Calculated properties

compound  symmetry  functional  result
ZrAg2Fr2Se4  C222, orthorhombic  r2SCAN+rVV10  minimum zirconium–selenium bond distance d_min 2.55 angstrom; minimum silver–selenium bond distance d_min 2.68 angstrom; minimum francium–selenium bond distance d_min 3.73 angstrom
NpBi2Rb2S6  C2/m, monoclinic  r2SCAN+rVV10  minimum neptunium–sulfur bond distance d_min 2.70 angstrom; minimum bismuth–sulfur bond distance d_min 2.81 angstrom; minimum rubidium–sulfur bond distance d_min 3.32 angstrom
LiKSb2Cl8  P-1, triclinic  r2SCAN+rVV10  minimum antimony–chlorine bond distance d_min 2.42 angstrom; minimum lithium–chlorine bond distance d_min 2.47 angstrom; minimum potassium–chlorine bond distance d_min 3.04 angstrom
TeSe4  Cc  r2SCAN+rVV10  Se–Se nearest-neighbor distance 2.30 angstrom; minimum tellurium–selenium bond distance d_min 2.58 angstrom
Tl3Ho2PuS6  C2/m  r2SCAN+rVV10  minimum holmium–sulfur bond distance d_min 2.73 angstrom; minimum plutonium–sulfur bond distance d_min 2.79 angstrom; minimum thallium–sulfur bond distance d_min 3.19 angstrom
NiSe2O5  C2/c  r2SCAN+U  minimum selenium–oxygen bond distance d_min 1.66 angstrom; minimum nickel–oxygen bond distance d_min 2.06 angstrom
Fe(C3H6O)2(SCN)2  P-1, triclinic  r2SCAN+rVV10  minimum hydrogen–carbon bond distance d_min 1.09 angstrom; minimum nitrogen–carbon bond distance d_min 1.17 angstrom; minimum carbon–oxygen bond distance d_min 1.23 angstrom; minimum carbon–sulfur bond distance d_min 1.63 angstrom; minimum nitrogen–iron bond distance d_min 2.04 angstrom
C13H14BrNO  P21  r2SCAN+rVV10  minimum carbon–hydrogen bond distance d_min 1.08 angstrom; minimum carbon–oxygen bond distance d_min 1.22 angstrom; C–C nearest-neighbor distance 1.33 angstrom; minimum carbon–nitrogen bond distance d_min 1.37 angstrom; minimum carbon–bromine bond distance d_min 1.90 angstrom
GaAgSr2  P2_1/m, monoclinic  r²SCAN  minimum silver–gallium bond distance d_min 2.68 angstrom; minimum strontium–silver bond distance d_min 3.21 angstrom
Bi2NiMg6  P-62m, hexagonal  r²SCAN  minimum magnesium–nickel bond distance d_min 2.59 angstrom; minimum magnesium–bismuth bond distance d_min 3.13 angstrom
Cs2TcI6  Fm-3m  r2SCAN+rVV10  minimum technetium–iodine bond distance d_min 2.75 angstrom; minimum cesium–iodine bond distance d_min 4.03 angstrom
PtCo2Si2  P4/mbm, tetragonal  r²SCAN  minimum cobalt–silicon bond distance d_min 2.34 angstrom; minimum platinum–silicon bond distance d_min 2.52 angstrom
Ba2RhAuZn6  Fm-3m  r²SCAN  minimum rhodium–zinc bond distance d_min 2.40 angstrom; minimum gold–zinc bond distance d_min 2.51 angstrom; minimum barium–zinc bond distance d_min 3.47 angstrom
AgAl3B4O12  R32, rhombohedral  r²SCAN  minimum boron–oxygen bond distance d_min 1.36 angstrom; minimum aluminum–oxygen bond distance d_min 1.86 angstrom; minimum silver–oxygen bond distance d_min 2.34 angstrom
SnFeHf  Cmcm, orthorhombic  r²SCAN  minimum iron–tin bond distance d_min 2.64 angstrom; minimum hafnium–iron bond distance d_min 2.71 angstrom
LaAgLi2Br6  R3, rhombohedral  r2SCAN+rVV10  minimum lithium–bromine bond distance d_min 2.65 angstrom; minimum silver–bromine bond distance d_min 2.77 angstrom; minimum lanthanum–bromine bond distance d_min 2.91 angstrom